LDA gives Al5N4As [I-4m2] a formation energy per atom of -1.30 eV atom⁻¹. SCAN predicts that NiSe₆Br₂ [P-1, No. 2] (remark: doubtful: it includes the strain energy of another functional's geometry) has a formation energy per atom of -0.20 eV atom⁻¹.